DFT results

DFT (PBEsol) gives randomly placed Rh atoms on Al sites in Al (Fm-3m) (2.9 per 100 lattice sites) a typical Rh–Rh nearest-neighbor distance of 4.36 Å, a typical separation of Rh from its nearest Al neighbour of 2.70 Å and a typical Al–Al nearest-neighbor distance of 2.80 Å.